DFT results

According to HSE06 hybrid DFT, Th2N2Se (space group P-3m1) has a calculated smallest direct gap of 2.45 eV.